Computed values

Within rVV10, C6H8N10O10 in P-1 (at p = 6 GPa) is found to have a calculated electronic band gap of 1.94 eV. InGaCrAlO6 in R3 (120° spin-spiral state) was studied in PBEsol+U, where its calculated electronic band gap equals 2.44 eV. Within DFT (PBEsol), the Ba-Cu-Pb compound BaCuPb2 in Cmcm is found to have a calculated electronic band gap of 0.00 eV. Within DFT (PBEsol), Mn4P3 in C2/m is found to have a calculated electronic band gap of 0.00 eV. Au2AlGaO4 in R-3m (on the lattice of Ag2AlGaO4) was studied in HSE12s, where its calculated electronic band gap equals 1.49 eV. the Sc-Pd-Co compound ScPd2Co in P4/mmm was studied in PBEsol+DMFT, where its calculated electronic band gap equals 0.00 eV. Within rVV10, C9H5N in P-1 (-1.5% biaxial strain in the (001) plane) is found to have a calculated electronic band gap of 2.70 eV. Within HISS+SOC, Hf6Sn2As in P-62m is found to have a calculated electronic band gap of 0.00 eV. Na8Mo2N4SO3 in P1 (at p = 2.5 GPa) was studied in HSE06 hybrid DFT, where its calculated electronic band gap equals 3.54 eV. Within DFT-LDA, yttrium sodium oxide (YNaO2) in P63/mmc is found to have a calculated electronic band gap of 1.90 eV. Within DFT (PBEsol), DyLi2Pb in Fm-3m (on the lattice of DyPd2Pb) is found to have a calculated electronic band gap of 0.00 eV. Na2ZnSiSe4 in I-4 (at 2 GPa) was studied in DFT (PBEsol), where its calculated electronic band gap equals 2.09 eV. Within optB86b-vdW, niobium molybdenum tin germanide (Nb3Mo3SnGe) in R3 is found to have a calculated electronic band gap of 0.00 eV. Within HSE06+D3(BJ), Zr2Sn3S4Se6 in P3m1 is found to have a calculated electronic band gap of 1.01 eV. Within r2SCAN+rVV10, the Co-Cu compound Co2Cu7 in P-31m is found to have a calculated electronic band gap of 0.00 eV. Within HSE06 hybrid DFT, Mg6Zn3HgS2Te8 in Cm (-1% biaxial strain in the (100) plane) is found to have a calculated electronic band gap of 1.34 eV. Within B3LYP, copper(I) tetracyanoborate (CuBC4N4) in P-43m (biaxially strained by +1% in the (110) plane) (remark: doubtful: the step to a band edge, which was taken from another method's bands, may not hold here) is found to have a calculated electronic band gap of 5.12 eV. Within DFT (PBEsol), CoNi7Si2Ge2 in Pm (at p = 5 GPa) is found to have a calculated electronic band gap of 0.00 eV. Mn2N in P-31m (spins parallel) was studied in HSE06 hybrid DFT, where its calculated electronic band gap equals 0.00 eV. the Cr-Fe-Sn compound Cr2Fe3Sn3 in Pmmm was studied in PBEsol+DMFT, where its calculated electronic band gap equals 0.00 eV. Within HSE06+D3(BJ), CH7Ga3O in P-1 (at 1.5 GPa) is found to have a calculated electronic band gap of 3.45 eV. lithium selenide (LiSe) in Cmce was studied in QSGW, where its calculated electronic band gap equals 3.12 eV. Within HSE06 hybrid DFT, Ge3SiC2 in Cm (at 7.5 GPa) is found to have a calculated electronic band gap of 0.00 eV. Within HSE06 hybrid DFT, MoSbO5 in C2/c (at p = 4 GPa) is found to have a calculated electronic band gap of 0.00 eV.